In-Ga-Zn oxide (amorphous, 1:2:1 metal atomic ratio), O atom (bonded to 1 Ga and 2 Zn; 2.87 Å from the defect) at an O vacancy (charge +2; the missing O was bonded to 3 Ga; nearest metals Ga at 2.5 Å, Ga at 2.7 Å, Ga at 3.3 Å, Zn at 3.3 Å and Zn at 3.4 Å) | HSE06 on r²SCAN geometries (remark: such values missed their lab check; a learned potential made the glass; includes a lasting rearrangement of the glass) | quadrupole coupling C_Q of ¹⁷O 4.44 MHz
wurtzite ZnO doped with 50% Mg on the cation sites, (0001) film at -3% biaxial strain, one quasi-random Zn24Mg24O48 cell, uniform polarization reversal through the layered hexagonal structure | r2SCAN | spontaneous polarization (half the charge switched along c) 93.7 μC/cm²